Task: estimate the transition-state theory on r2SCAN+rVV10 result for the reaction Ru(tmm)(CO)3 → Ru(tmm)(CO)3* (between the inhibitors; Ru(tmm)(CO)3 = tricarbonyl(trimethylenemethane)ruthenium) at a full inhibitor layer of ethanol (bound by EtOH → C2H5O* + ½ H2; 5.7 per nm²), less one molecule per cell, on clean Ru(0001) (1.57 nm² periodic slab, gas held at 10 Pa) (remark: not checked against measurements; from a constrained structure, not a true saddle; the inhibitors move aside, over an unknown barrier; the top may be a constrained point on the way into the layer; with estimated vibrations).
Answer: log10 of the prefactor of the reaction from the adsorbed state in s⁻¹ (250 °C) 12.1 and log10 of the rate constant of the reaction from the adsorbed state in s⁻¹ (250 °C) 6.4

Q: What does transition-state theory on r2SCAN+rVV10 give for the reaction MoCl5 → MoCl4* + Cl* (opening one of the surface's Si-O bonds) on a-SiO₂ with a Si-CH₃ coverage of 4.1 nm⁻² (1.45 nm² periodic slab, gas held at 10 Pa) (remark: this method missed its lab check on sticking probabilities; may include the release of crowding strain; one patch of a glass that a learned potential made; the slab may have a lower form; with estimated vibrations)?
A: The log10 of the prefactor of the reaction from the adsorbed state in s⁻¹ (250 °C) is 11.4 and the log10 of the rate constant of the reaction from the adsorbed state in s⁻¹ (250 °C) is -5.5.

Q: What does transition-state theory on r2SCAN+rVV10 give for the reaction N-H* + Hf(MeCp)2Me(OMe) → N-Hf(MeCp)2(OMe)* + CH4 (Hf(MeCp)2Me(OMe) = methoxo(methyl)bis(methylcyclopentadienyl)hafnium) on amorphous Si3N4 with 4.3 NH2 and 4.3 NH per nm² (1.16 nm² cell, gas at 10 Pa) (remark: this method missed its lab check on sticking probabilities; its edge-sharing tetrahedra may be unusually reactive; one patch of a glass that a learned potential made; the slab has a lower form; with estimated vibrations)?
A: The log10 of the prefactor of the reaction from the adsorbed state in s⁻¹ (250 °C) is 11.1 and the log10 of the rate constant of the reaction from the adsorbed state in s⁻¹ (250 °C) is 1.8.

Q: What does transition-state theory on r2SCAN+rVV10 give for the reaction GeH4 → GeH3* + H* (with the H going to the surface's O) on a-HfO₂ with an OH site density of 6.7 sites/nm² (1.19 nm² periodic slab, gas held at 10 Pa) (remark: this method missed its lab check on sticking probabilities; one patch of a glass that a learned potential made; other bonds change too; with estimated vibrations)?
A: The log10 of the prefactor of the reaction from the adsorbed state in s⁻¹ (250 °C) is 10.3 and the log10 of the rate constant of the reaction from the adsorbed state in s⁻¹ (250 °C) is 2.3.

Q: What does transition-state theory on r2SCAN+rVV10 give for the reaction [C2H2N3]* + MoO2Cl2 → Cl* + [C2H2N3]MoO2Cl* at a full inhibitor layer of 1,2,4-triazole (bound by triazole → C2H2N3* + ½ H2; 5.6 per nm²) on bare TiN(100) (1.78 nm² cell, gas at 10 Pa) (remark: not checked against measurements; from a constrained structure, not a true saddle; with estimated vibrations)?
A: The log10 of the prefactor of the reaction from the adsorbed state in s⁻¹ (400 °C) is 13.2 and the log10 of the rate constant of the reaction from the adsorbed state in s⁻¹ (400 °C) is -20.7.

Q: What does transition-state theory on r2SCAN+rVV10 give for the reaction [CH2S]H* + RuO4 → [CH2S]ORuO2(OH)* at a full inhibitor layer of methanethiol (bound by MeSH → CH3S* + ½ H2; 6.1 per nm²) on clean Cu(111) (1.48 nm² periodic slab, gas held at 10 Pa) (remark: not checked against measurements; the adsorbed precursor is ionized, so this holds only at about one per cell; with estimated vibrations)?
A: The log10 of the prefactor of the reaction from the adsorbed state in s⁻¹ (250 °C) is 11.6 and the log10 of the rate constant of the reaction from the adsorbed state in s⁻¹ (250 °C) is 2.6.

Task: estimate the transition-state theory on r2SCAN+rVV10 result for the reaction HfCp(NMe2)3 → Hf(C5H5)(NMe2)2* + NMe2* (HfCp(NMe2)3 = (cyclopentadienyl)tris(dimethylamido)hafnium) at a full inhibitor layer of methanesulfonic acid (bound by MeSO3H → CH3SO3* + ½ H2; 6.1 per nm²) on clean W(110) (1.48 nm² periodic slab, gas held at 10 Pa) (remark: not checked against measurements; a surface atom is drawn up, over an unknown barrier; from a constrained structure, not a true saddle; its electronic state is in doubt; with estimated vibrations).
Answer: log10 of the prefactor of the reaction from the adsorbed state in s⁻¹ (250 °C) 8.2 and log10 of the rate constant of the reaction from the adsorbed state in s⁻¹ (250 °C) -68.4

Q: What does transition-state theory on r2SCAN+rVV10 give for the reaction O-[C3H9Si]* + MoO2Cl2 → O-MoOCl2(O[C3H9Si])* at a full inhibitor layer of (dimethylamino)trimethylsilane (bound by SiMe3(NMe2) + H* → SiC3H9* + C2H7N; 2.7 per nm²) on amorphous WO3 with 4.1 OH per nm² (a model of tungsten's native oxide) (1.46 nm² cell, gas at 10 Pa) (remark: not checked against measurements; one patch of a glass that a learned potential made; with estimated vibrations)?
A: The log10 of the prefactor of the reaction from the adsorbed state in s⁻¹ (400 °C) is 11.8 and the log10 of the rate constant of the reaction from the adsorbed state in s⁻¹ (400 °C) is -1.8.